Simulation summary

HSE gives a Zr atom (bonded to 7 O at 2.04 to 2.79 Å; 3.7 Å into the amorphous Hf0.5Zr0.5O2 from the interface) in a stack of a-Hf0.5Zr0.5O2/a-SiO2 stack (remark: one small model of the interface) an intrinsic-atomic-orbital (IAO) charge of Zr (ground state) of 1.65 e.